Calculated properties

Calculations on a vacancy of Si in zinc-blende SiGe (F-43m) (an ordered alloy, charge -2, spin 1, about C3v symmetry, nucleus: Ge with 4 Si at 2.40 to 2.42 Å, 4.12 Å from the atom with the most spin, mean of 6 alike) with PBEsol on HSE06 geometries (remark: the ground state is unsure; the isotropic part lacks core polarization) yield an isotropic ⁷³Ge hyperfine constant of -3.31 MHz and a ⁷³Ge dipolar hyperfine constant T (A∥ = a_iso + 2T) of -0.79 MHz.

With PBEsol on HSE06 geometries, we obtain for the germanium self-interstitial (Ge_i) in diamond-cubic Ge (Fd-3m) (at the measured lattice, charge +1, spin 1/2, about Cs symmetry, nucleus: Ge with 4 Ge at 2.41 to 2.45 Å, 2.41 Å from the atom with the most spin) (remark: this charge is never the stable one; the isotropic part lacks core polarization) an isotropic ⁷³Ge hyperfine constant of -13.8 MHz and a ⁷³Ge dipolar hyperfine constant T (A∥ = a_iso + 2T) of -2.38 MHz.

With PBEsol on HSE06 geometries, we obtain for a vacancy of O in alpha-quartz GeO2 (P3121) (charge +1, spin 1/2, about C1 symmetry, nucleus: Ge with 4 O at 1.74 to 1.75 Å, 3.18 Å from the atom with the most spin) (remark: this charge is never the stable one; the isotropic part lacks core polarization) an isotropic ⁷³Ge hyperfine constant of -31.1 MHz and a ⁷³Ge dipolar hyperfine constant T (A∥ = a_iso + 2T) of -1.11 MHz.